Calculated properties

At the r2SCAN on HSE06 geometries level, the Sc(Hf)–Y(Hf) center in monoclinic HfO2 (charge -1, spin 1/2, about C1 symmetry, nucleus: Hf with 7 O at 2.02 to 2.21 Å, 2.17 Å from the atom with the most spin) (remark: this charge is never the stable one; the isotropic part lacks core polarization) shows an isotropic ¹⁷⁷Hf hyperfine coupling a of -17.0 MHz and an axial ¹⁷⁷Hf hyperfine coupling b (A∥ = a + 2b) of -0.57 MHz. At the r2SCAN+rVV10 level, the band of the O-H stretch of weakly hydrogen-bonded OH bonded to Hf and Si (one mode per cell) at the reacting site after the step O-HfCl3* + H → O-HfCl2* + HCl (earlier: HfCl4 binds at O-H and loses Cl as HCl) on SiO2(101) (α-cristobalite, 4.9 single silanols/nm²) (simulation cell of 1.6 nm²) (remark: such values missed their lab check in r2SCAN+rVV10; the product may have lower forms) shows a harmonic wavenumber of 3593 cm-1 and a harmonic wavenumber with D in place of H of 2618 cm-1. At the r2SCAN with a full core hole level, an O atom (neighbours Zn at 1.96 Å (which has 5 O), Zn at 1.98 Å (5 O), Ga at 2.00 Å (4 O), Zn at 2.02 Å (4 O)) in non-crystalline Ga-Zn oxide of metal composition Ga:Zn = 2:1 (pristine structure from quench run 2, 1 eV line broadening, absolute energy scale set by the measured peak of ZnO) (remark: not checked against measurements; a learned potential made the glass) shows a peak cross-section of the O K-edge absorption (1st of 3 peaks) of 0.93 Mb, a peak cross-section of the O K-edge absorption (2nd of 3 peaks) of 0.85 Mb and a peak cross-section of the O K-edge absorption (3rd of 3 peaks) of 0.39 Mb. According to r2SCAN-D4/SMD//B3LYP-D4, Si-Si scission by F⁻(aq) (Si model cluster: Si(SiH3)F2-SiH3) (4 additional explicit water molecules, 1 M etchant, associative mechanism) (remark: this method missed its lab check; no saddle was found, so a constrained structure stands in for it) has a Gibbs energy of the first transition state relative to the separated reactants (Si-F forms, 25 °C) of 26.5 kJ/mol and a Gibbs energy of the second transition state relative to the separated reactants (Si-Si breaks, 25 °C) of 46.7 kJ/mol. According to HSE06 on r2SCAN geometries, V on Si's site at the Si core of the Lomer edge dislocation in SiC (space group F-43m) (Burgers vector 1/2⟨110⟩, line along ⟨110⟩, glide plane (001), core structure: 5/7 ring, one defect per 12.3 Å of line) (remark: not checked against measurements; the crystal between the cell's cores is strongly sheared) has a most stable charge state (at the core, Fermi level at mid-gap) of 0.00 e, a most stable charge state (in the bulk, Fermi level at mid-gap) of 1 e, a transition level above the bulk valence band (+1/0, at the core) of 0.72 eV, a transition level above the bulk valence band (0/-1, at the core) of 1.71 eV, a transition level above the bulk valence band (+1/0, in the bulk) of 1.16 eV and a transition level above the bulk valence band (0/-1, in the bulk) of 2.08 eV. According to HSE06 on r2SCAN+rVV10 geometries, a nonpolar o-phase (Pbcn) ZrO2 (010) film with 6 layers of metal ions and vacuum on both sides (orientation given for a 5.0 × 5.6 × 5.2 Å bulk cell, each surface carrying 1 adsorbed H2O per 26 Å²) (remark: the same calculation in r2SCAN+rVV10 missed its lab check; the Pbcn crystal isn't quite a minimum; it may have no barrier to the lower form; only metastable) has a surface energy (mean of both faces, relative to the crystal and free H2O at 0 K) of 0.51 J/m2. At the DFT-PBEsol level, the band of the bend of CH bonded to two C and Ru (the 6th highest in wavenumber of 7 such; 3 modes per cell) at the reacting site after the step C5H5* → C5H4* + H* (earlier: Cp is adsorbed alone) on Ru(0001) (clean) (simulation cell of 1.0 nm²) (remark: such values missed their lab check in r2SCAN+rVV10; the product may have lower forms) shows a harmonic wavenumber (intensity-weighted mean) of 737 cm-1. According to r2SCAN+rVV10, an N atom (in C4H12N2Sn; bonded to 2 C and Sn; one of 2 alike) of the adsorbed product of the step O-H* + O-Sn(NMe2)3* → (O)2Sn(NMe2)2* + HNMe2 (earlier: Sn(NMe2)4 binds at O-H and loses NMe2 as HNMe2) on (010)-oriented β-Ga2O3 with a hydroxylated surface (terminal OH: 5.8 × 10¹⁴ cm⁻², bridging OH: 5.8 × 10¹⁴ cm⁻²) (at a coverage of 0.73/nm²) (remark: the product may have lower forms) has a bond length N-C of 1.45 Å, a bond length N-Sn of 2.04 Å and a height above the adsorbate-free surface's top heavy atom of 1.2 Å. According to r2SCAN ΔSCF on r2SCAN+rVV10 geometries, a C atom (in C12H29N3Ta; bonded to 2 H, N and C; one of 4 alike) of reacted Ta(NtBu)(NEt2)3 (split into C12H29N3Ta (on Si) and C4H10N (on Si)) on bare Si(100) in the p(2×2) buckled-dimer reconstruction (at a coverage of 0.42/nm²) (remark: not checked against measurements; other products may be lower) has a core-level C 1s binding-energy shift (relative to C bonded to 2 H, N and C in gaseous Ta(NtBu)(NEt2)3, a mean over 6 such atoms) of 0.60 eV, an initial-state part of the C 1s shift (relative to C bonded to 2 H, N and C in gaseous Ta(NtBu)(NEt2)3, a mean over 6 such atoms) of 1.80 eV and a final-state (screening) part of the C 1s shift (relative to C bonded to 2 H, N and C in gaseous Ta(NtBu)(NEt2)3, a mean over 6 such atoms) of -1.20 eV. At the optB88-vdW on rev-vdW-DF2 geometries level, an ordered monolayer of the sulfonic acid C4H10O3S (R-SO3H → RSO3* + H*, R = butyl, H* on a surface anion) on clean RuO2(110) surface (remark: not checked against measurements; r2SCAN+rVV10's magnetism here may be an artefact; a small difference, which magnifies errors; at one density or more, without spin, though the layer may be magnetic) shows a reaction energy per added molecule (on going from 2.55 to 3.40 per nm², negative if favourable) of -1.4 eV. According to r2SCAN-D4/SMD//B3LYP-D4 with no outer waters, the aqueous conversion of [Co(C3H4N2)3(H2O)3]²⁺ (octahedral, quartet, ligand bound by 3 ring N, protonated at ring N ×3) to [Co(C3H4N2)3(H2O)2]²⁺ (trigonal bipyramidal, quartet, ligand bound by 3 ring N, protonated at ring N ×3) (balanced by liquid water; ligand, in any protonation state: imidazole) (remark: not checked against measurements) has a standard Gibbs energy change at 25 °C of 0.3 kJ/mol. At the DFT-PBEsol level, the band of the O-H stretch of hydrogen-bonded OH bonded to three Al (3 modes per cell) at the reacting site before the step O-H* + SiMe3(NMe2) → O-SiMe3* + HNMe2 on hydroxylated α-Al2O3(1-102), with 4.1 terminal OH and 4.1 bridging OH per nm² (1.2 nm² cell) (remark: such values missed their lab check in r2SCAN+rVV10) shows a harmonic wavenumber (intensity-weighted mean) of 2380 cm-1.